Calculated properties

We ran r²SCAN+D4 with independent particles and HSE06's gap on POBr9 (P-1) and found that its polarization-dependent absorption edge shift is 0.03 eV.